compound & symmetry & theory & modulus of rigidity (G) [GPa] & Young's modulus E [GPa] & Poisson's ratio (μ) & mass per unit volume [g cm⁻³] & bulk modulus of elasticity [GPa] & universal anisotropy index A^U \\
\hline
Mo5W7 & C2/m, monoclinic & DFT (r2SCAN) & 146 & 377 & 0.29 & 15.5 & 300 & 0.09 \\